* Pt adatom on free-standing graphene with a divacancy having 4 edge C atoms substituted by N: RPBE on r2SCAN+rVV10 geometries (remark: the same calculation in r2SCAN+rVV10 missed its lab check) binding energy (at its deepest site, against the free atom, positive if bound) 6.49 eV, energy relative to an adatom on the pristine sheet (at its deepest site) -5.40 eV
* AlMe2Cl adsorbed on β-Si3N4(0001) with 6.0 Si-H and 6.0 NH per nm², molecular adsorption, coverage 0.67 nm⁻²: HSE06-D3//r2SCAN+rVV10 (remark: not checked against measurements; counts from the monomer, though the vapour can be largely dimers) adsorption energy (negative if bound) -1.28 eV
* transition state for the gas-phase abstraction reaction TiCl4 + CH3 → TiCl3 + CH3Cl, reaction path with spin multiplicity 2: ωB97X-D3(BJ) Ti-Cl distance (breaking bond) 2.18 Å, Ti-Cl Mayer bond order (breaking bond) 1.05, C-Cl distance (forming bond) 2.36 Å, C-Cl Mayer bond order (forming bond) 0.30
* clean (111) surface of copper, reaction MoCl5 → MoCl5* (between the inhibitors) at a full inhibitor layer of butanethiol (bound by BuSH → C4H9S* + ½ H2; 6.1 per nm²), less one molecule per cell,, lateral cell area 1.48 nm², under 10 Pa of gas: transition-state theory on rev-vdW-DF2//r2SCAN+rVV10 (remark: not checked against measurements; each molecule is taken to wait as the bound ion; from a constrained structure, not a true saddle; the adsorbed precursor is ionized, so this holds only at about one per cell; the product can fall back, so it assumes a further step that takes 1 s; the top may be a constrained point on the way into the layer; with estimated vibrations) log10 of the net rate per site in s⁻¹, ignoring competing reactions (250 °C) -4.8, log10 of the net rate per site in s⁻¹, ignoring competing reactions (400 °C) -6.7, log10 of the net rate per site in s⁻¹, ignoring competing reactions (550 °C) -7.9
* dissociation of adsorbed CH3NHCH2 into adsorbed CH3NHCH and H on W(110): optB88-vdW//rev-vdW-DF2 (remark: not checked against measurements) reaction energy (each species adsorbed separately) -0.37 eV
* aqueous-phase oxidation of Ga(OH)2(H2O)-AsH2 (a model cluster for GaAs) with H2O2 at the Ga-As bond, oxidation via a stepwise pathway, no additional explicit solvent water, etchant at 1 M: ωB97M-V/SMD//B3LYP-D4 (remark: this method missed its lab check; probably too high, as this functional overestimates saddles with a long O-O bond; includes the metal's uptake of water; the metal may hold too few waters) electronic energy of the second transition state relative to the separated reactants (Ga-O forms, As-O forms, Ga-As breaks, O-O breaks and 2 H transfers) 75.8 kJ/mol
* interstitial F in amorphous In-Ga-Zn oxide (In:Ga:Zn = 1:2:1), at a site where it rests at charge -1 as a fluoride ion, with F bonded to Ga at 1.97 Å, Zn at 2.11 Å, In at 2.45 Å, Fermi level at the conduction band minimum, against ½F2: DD-PBE0 (remark: a learned potential made the glass; not checked against measurements; one site in one model) formation energy (charge -1) -3.43 eV
* CH2C(O)CHCHC(CC)CC/Ru(10-11) adsorption system: rev-vdW-DF2 shortest bond from adsorbate C to surface Ru 2.04 Å, shortest bond from adsorbate O to surface Ru 2.16 Å, longest C-C bond length within the adsorbate 1.49 Å, C-O bond length within the adsorbate 1.34 Å